Computed values

Nb2RhGa (Pmmm) | PET-OMat-S (machine-learned potential) | G_Hill: 68.26 GPa | aggregate Young's modulus Y (VRH): 181.0 GPa | Poisson's ratio (Hill): 0.326 | longitudinal acoustic velocity (polycrystalline average): 5.371 km/s | polycrystalline transverse sound velocity: 2.729 km/s | Debye temperature from elastic constants: 359.6 K
ordered Ge0.75Sn0.25 (P21/m, monoclinic) | r2SCAN | electronic DOS in a window of about ±0.2 eV centered on the Fermi energy: 0.086 states/eV per atom
CoCuNiRu (F-43m, cubic) | r2SCAN (remark: doubtful: it includes the strain energy of another functional's geometry) | heat of formation: 0.17 eV per atom
vacancy-ordered double perovskite Cs2SnBr6 (Fm-3m) | LDA | calculated minimum vertical band gap: 0.935 eV
TiTaO4 (P-421m) | SCAN | highest spin magnetic moment among all atomic sites: 0.817 μ_B
BeBrCl (Pbam, orthorhombic), -2% uniaxial strain along [001] | PBE+D3(BJ) | longest Br bond length in the first coordination shell: 2.182 Å | average Poisson strain: 0.424 %
Al2LaO6Ti (I-42m, tetragonal) | PBEsol | calculated density: 5.617 g cm⁻³ | mean nearest-neighbour distance: 1.969 Å | a: 5.156 Å | c lattice constant: 7.487 Å | average of the 4 shortest interatomic distances from the Ti site: 2.111 Å
MoSe8V3 (C2/m, monoclinic), -2.4% biaxial strain in the (001) plane | r2SCAN | calculated Eg: 0.00 eV
CSnO4 (C2) | SevenNet-0 (machine-learned potential) | bulk modulus: 82 GPa
trigonal BaSi2 (P-3m1, trigonal) | PET-OMAD-S (machine-learned potential) | heat of formation: -0.41 eV per atom [lab value: BaSi2 (Pnma): formation enthalpy = -36.6 kcal/mol (298 K)]
ordered KTa0.5Nb0.5O3 (P4/mmm, tetragonal), -2.4% uniaxial strain along [001] | PBEsol | calculated minimum vertical band gap: 1.927 eV
ordered In0.5Ga0.5P (P3m1, trigonal), -1.6% biaxial strain in the (0001) plane | GW (G0W0@LDA) | calculated Eg: 1.18 eV [lab value: unstrained In0.5Ga0.5P (phase not stated): band gap = 1.86 eV (lattice-matched to GaAs; varies with ordering)]
K2O3PbSn (C2, monoclinic), -1% biaxial strain in the (001) plane | PBEsol | cell volume per atom: 20.6 Å^3/atom
As2Cu4Sr (R-3m, rhombohedral) | PBEsol | electronic DOS in a window of about ±0.2 eV centered on the Fermi energy: 0.241 states/eV per atom
AuIn (Fm-3m) | PBE | cell volume per atom: 23.7 Å^3/atom
AlLaO6Sc2 (P3m1, trigonal) | PBE | hole effective mass (harmonic mean over directions): 1.401 mₑ